At the rev-vdW-DF2 level, the elementary step CHCHCHCHCCHC* + O* → CCHCHCHCCHC* + OH* on Ir(111) (remark: not checked against measurements) shows a ΔE_rxn (species adsorbed separately) of 0.13 eV.
According to RPBE//r2SCAN+rVV10, the reaction SiH2(g) + H* → SiH3* (insertion in a surface bond) at a surface Si atom on Si(001)-(2×1):H with a single Ge atom directly beneath the reaction site (periodic surface cell, 2.36 nm²) (remark: not checked against measurements; a structure isn't fully relaxed) has an energy of the product relative to the separated reactants of -2.48 eV.
At the ωB97M-V//r2SCAN+rVV10 level, the reaction O-H* + HfCp2Cl2 → O-Hf(C5H5)Cl2* + CpH (HfCp2Cl2 = dichlorobis(cyclopentadienyl)hafnium) on methylated amorphous SiO2 (a model of SiOCH), with 2.8 Si-CH3 and 1.4 OH per nm² (1.45 nm² cell) (remark: not checked against measurements; one patch of a glass that a learned potential made; the slab may have a lower form) shows a ΔE_rxn (separated reactants → adsorbed products) of -0.85 eV, a ΔE_rxn (separated reactants → separated products) of -0.44 eV, a ΔE_rxn (separated reactants → separated products, surface annealed) of -0.56 eV and a desorption energy E_des of the gas-phase product of 0.42 eV.
According to HSE06-D3(BJ)//r2SCAN+rVV10 with a CCSD(T) cluster correction, the etch step (*Si)SiH2(OH) + H(g) → *Si• + SiH3(OH)(g) (H• breaking the last Si-Si back bond) on (111) surface of silicon with every outermost atom terminated by a single hydrogen atom (supercell cross-section 1.15 nm²) (remark: not checked against measurements; a state may be no true minimum) has a ΔE_rxn from isolated reactants to adsorbed products (before desorption) of -1.18 eV and a desorption energy E_des of the volatile product of 0.24 eV.
According to rev-vdW-DF2, breakdown of CH3NC(CH3)(O)NCH3 already adsorbed on ruthenium (10-15) into CH3NC(CH3)O* and CH3N* (remark: not checked against measurements) has a ΔE_rxn (species adsorbed separately) of -1.43 eV.
At the RPBE//rev-vdW-DF2 level, *HCN → *CH + *N on NbSi2(10-12) (Si-terminated) (remark: not checked against measurements; the surface itself rearranges) shows a ΔE_rxn (species adsorbed separately) of -0.65 eV.
According to RPBE//rev-vdW-DF2, the reaction AlCpCl2* → AlCl2* + (Cp)* on Al/Ir-terminated IrAl(110) (remark: this method puts whole depositions too far uphill) has a ΔE_rxn (species adsorbed separately) of -0.14 eV.
At the r2SCAN+rVV10//rev-vdW-DF2 level, the dissociation of adsorbed Co(CH2CHCH2)(CO)3 into adsorbed Co(CH2CHCH2)(CO)2 and CO on the Si-terminated CoSi2(111) surface (remark: this method puts whole depositions too far uphill; an adsorbed state has a lower form, perhaps behind a barrier) shows a ΔE_rxn (species adsorbed separately) of -2.16 eV.
According to rev-vdW-DF2, the reaction SiBr2I* → SiBr2* + I* on Si-terminated tetragonal WSi2(112) (remark: not checked against measurements) has a ΔE_rxn (species adsorbed separately) of -0.51 eV.
According to rev-vdW-DF2, the surface reaction Ni(CO)2_ads → Ni(CO)_ads + CO_ads at the Al/Ni-terminated (110) surface of NiAl (remark: this method puts whole depositions too far uphill) has a ΔE_rxn (species adsorbed separately) of 0.39 eV.
At the rev-vdW-DF2 level, decomposition of surface-bound BHOC(CH3)(CHC(CH3)(O)) to adsorbed acetylacetonate and adsorbed BH on rhodium (211) (acac: acetylacetonate) (remark: not checked against measurements; a bond is so stretched that an adsorbate may be little more than its pieces) shows a ΔE_rxn (species adsorbed separately) of -0.10 eV.
According to PBE0-D3(BJ) on r2SCAN+rVV10 geometries, the reaction Si-N + HF → Si-F + H-N of one molecule with one Si-N bond in a-SiCN:H (21 at.% H, Si46N32C26H28) (single representative site, d(Si–N) = 1.73 Å, attacked Si coordination: 2 N + 2 C, leaving N coordination: 3 Si, ∠Si–N–Si = 121° and 122° to the breaking bond) (remark: the same calculation in r2SCAN+rVV10 missed its lab check on reaction energies; the glass is a bond-switching model; this glass's gap and easiest reactions may be those of defects; the attacked bond doesn't fully break) has a reaction energy ΔE referenced to the isolated molecule and the bare glass, negative if favorable of 0.86 eV.
At the r2SCAN+rVV10//rev-vdW-DF2 level, the bond scission of adsorbed W(OH)F4 that gives WOF4* and H* on tungsten (110) (remark: this method puts whole depositions too far uphill) shows a ΔE_rxn (species adsorbed separately) of -0.88 eV.
According to rev-vdW-DF2, SiCl2OCH(CH3)2* dissociation to CH3CH(CH3)O* + SiCl2* on Si-terminated TiSi2 (C54) (111) (remark: not checked against measurements) has a ΔE_rxn (species adsorbed separately) of 0.43 eV.
At the HSE06-D3(BJ)//r2SCAN+rVV10 with a CCSD(T) cluster correction level, the etch step (*Ge)GeCl3 → *GeCl + GeCl2(g) (GeCl2 leaving; once the site has reacted with 2 HCl) on mono-Cl-terminated Ge(111), one Cl per top-layer Ge (1.25 nm^2 surface supercell) (remark: not checked against measurements; includes the strain of a crowded layer) shows a surface reaction energy before product desorption of -0.44 eV.
At the rev-vdW-DF2 level, dissociation of adsorbed cyclo[CCCH(O)CHCHCH] into cyclo[CCCCH(O)CHCH]* and H* on Mo(321) (remark: not checked against measurements) shows a ΔE_rxn (species adsorbed separately) of 0.00 eV.
At the rev-vdW-DF2 level, Pt(CH2CHCH)* → Pt* + CH2CHCH* on the Si-terminated PtSi(011) surface (b < a < c) (remark: this method puts whole depositions too far uphill) shows a ΔE_rxn (species adsorbed separately) of 0.07 eV.
According to r2SCAN+rVV10, the reaction HfCl4 → HfCl3* + Cl* at a full inhibitor layer of butanethiol (bound by BuSH → C4H9S* + ½ H2; 6.1 per nm²) on clean Cu(111) surface (simulation cell cross-section 1.48 nm²) (remark: not checked against measurements; a product has no bond to the surface, and might desorb; includes a rearrangement of the surface; the inhibitors move aside, over an unknown barrier) has a ΔE_rxn (separated reactants → adsorbed products) of 0.31 eV.
According to HSE06-D3(BJ)//r2SCAN+rVV10, the reaction Mo(CO)6 → Mo(CO)5* + CO at a full inhibitor layer of trichloro(propyl)silane (bound by Si(nPr)Cl3 + H* → SiC3H7Cl2* + HCl; 2.7 per nm²) on a-Al2O3 with a surface OH coverage of 7.2 per nm² (simulation cell cross-section 1.11 nm²) (remark: not checked against measurements; one patch of a glass that a learned potential made; the slab has a lower form) has a ΔE_rxn (separated reactants → adsorbed products) of 2.47 eV and a ΔE_rxn (separated reactants → separated products) of 2.65 eV.
According to r2SCAN+rVV10//rev-vdW-DF2, the surface reaction CH3CH2CH3* → CH3CH2CH2* + H* on the Ni-terminated δ-Ni2Si(100) surface (axes b < a < c) (remark: not checked against measurements) has a ΔE_rxn (species adsorbed separately) of 0.38 eV.
At the optB88-vdW//rev-vdW-DF2 level, SiFI3* → SiFI2* + I* on Ru/Si-terminated RuSi(110) with the CsCl structure (remark: not checked against measurements) shows a ΔE_rxn (species adsorbed separately) of -1.94 eV.
According to optB88-vdW//rev-vdW-DF2, CH2N* → HCN* + H* on the Al-terminated θ-CuAl2(001) surface (remark: not checked against measurements; the surface itself rearranges) has a ΔE_rxn (species adsorbed separately) of 0.76 eV.
At the optB88-vdW//rev-vdW-DF2 level, the bond scission of adsorbed NiI2 that gives NiI* and I* on nickel (111) (remark: this method puts whole depositions too far uphill) shows a ΔE_rxn (species adsorbed separately) of 0.24 eV.
According to rev-vdW-DF2//r2SCAN+rVV10, the reaction N-H* + SiH4 → N-SiH3* + H2 on amorphous Si3N4 with 4.3×10¹⁴ cm⁻² NH2 and 4.3×10¹⁴ cm⁻² NH (simulation cell cross-section 1.16 nm²) (remark: not checked against measurements; its edge-sharing tetrahedra may be unusually reactive; one patch of a glass that a learned potential made; the slab has a lower form) has a ΔE_rxn (separated reactants → adsorbed products) of -0.67 eV, a ΔE_rxn (separated reactants → separated products) of -0.58 eV and a desorption energy E_des of the gas-phase product of 0.09 eV.